Calculated properties

Compound, Space group, System, Functional, Remark, Result
ZrPd3, "I4/mmm, #139", "(100) slab, 5.9 Å slab", SOGGA, -, theoretical Eg 0.00 eV
Zr4Pd3PtSnGeSi2, Cm, -, DFT-HSE06, -, electron effective mass m* 0.55 m₀
Mg2FeGa3, "P63/mmc, #194", -, MACE-MPA-0 (machine-learned potential), -, elastic stiffness constant C44 42.72 GPa; ν (Hill average) 0.252; vL (polycrystal) 4.679 km s⁻¹; isotropic aggregate VS 2.694 km s⁻¹; Debye temperature derived from elastic moduli 350.4 K
Cs2MnCl4, C2/m, "Sb substituting for Mn, 1 in 4", optB88-vdW, -, net spin magnetic moment per cell 4 μ_B; largest atomic spin magnetic moment 4.500 μ_B
BaSrPtZn, "R3m, #160", "(11-20) slab, 8.9 Å slab", DFT-PBEsol, -, vacuum work function 2.76 eV
Ba3ScBi2O9, P-3m1, "neutral Bi vacancy, 30-atom cell", DFT-r2SCAN, -, mean outward relaxation of the nearest neighbours around the defect 0.153 Å; maximum host-atom displacement 0.349 Å
Sc3GaO, "Pmmm, #47", -, SevenNet-l3i5 (machine-learned potential), -, Voigt–Reuss–Hill shear modulus 30.80 GPa; VRH-averaged elastic modulus E 82.51 GPa; ν (Hill average) 0.340; vL (polycrystal) 5.427 km s⁻¹; isotropic aggregate VS 2.675 km s⁻¹; Debye temperature derived from elastic moduli 347.6 K
ordered In0.5Al0.5As, "Amm2, #38", "neutral Al-on-As antisite defect (next to 1 Al, 1 As and 2 In), 48-site supercell, all Δμ = 0 relative to the elemental phases", DFT-HSE06, doubtful: it includes the strain energy of another functional's geometry, defect formation energy -0.19 eV
Ba2HfSe4, "P21/m, #11", -, DFT (LDA), -, heat of formation -1.70 eV per atom
Mg2Pd2Pt4B, I4/mmm, -, DFT-r2SCAN, -, cell volume per atom 14.6 Å3/atom
Ba8AuIn2, C2/m, -, r2SCAN+SOC, -, heat of formation -0.39 eV per atom
epsilon-FeSi, P213, -, BLYP, -, theoretical occupied-unoccupied gap 0.185 eV
Ir3Si, "I4/mcm, #140", "Sc substituting for Ir (13-fold site), substituted fraction x = 1/24", TASK, -, "near-Fermi-level density of states (DOS, window half-width ≈ 0.4 eV) 0.517 states/eV per atom"
TaRuB, "Pmma, #51", "Hf substituting for Ta (11-fold site), substituted fraction x = 1/12", r2SCAN-L, doubtful: it includes the strain energy of another functional's geometry, substitutional energy -0.89 eV
Ca3Mg2Al, "P4/mmm, #123", "(110) slab, 8.1 Å slab", DFT-r2SCAN, -, "near-Fermi-level density of states (DOS, window half-width ≈ 0.2 eV) 0.807 states/eV per atom"
ordered CdSe0.5Te0.5, "P4/nmm, #129", "(100) slab, 6.2 Å slab", DFT-r2SCAN, -, γ_surf 0.55 J/m2